Computed values

When rhombohedral Y4Pt3 [R-3] is calculated with r²SCAN, the states at the Fermi level is 0.61 per eV per atom.
When La3Zn4Si2 [C2/m] is calculated with r²SCAN, the plasma frequency is 2.30 eV, the rms Fermi velocity is 2.71 ×10⁵ m/s, the resistivity times mean free path is 27.5 ×10⁻¹⁶ Ω m², the lowest plasma frequency is 1.79 eV, the highest plasma frequency is 2.70 eV and the resistivity times mean free path along best axis is 21.1 ×10⁻¹⁶ Ω m².
We ran HSE on cubic Ag3NbSe4 [P-43m] and found that its theoretical band gap is 2.18 eV.
We ran r²SCAN on tetragonal Co4Ni [I4/m] and found that its magnetic moment is 1.61 μB per atom.